First-principles data

Sc3HfC2Sb2 (P3m1, #156) by DFT-PBEsol -> elastic stiffness coefficient c33 204.1 GPa, elastic stiffness coefficient c44 65.48 GPa, Poisson's ratio (Voigt–Reuss–Hill average) 0.263, longitudinal sound velocity v_l (polycrystalline) 5.385 km s⁻¹, aggregate shear-wave velocity V_S 3.056 km s⁻¹, Debye temperature from elastic constants 391.1 K
SnTi2Se6 (P-31m, #162) by rev-vdW-DF2 -> elastic stiffness coefficient c33 34.39 GPa, elastic stiffness coefficient c44 12.90 GPa, highest Γ-point phonon frequency of the simulation cell 272.6 1/cm, Poisson's ratio (Voigt–Reuss–Hill average) 0.291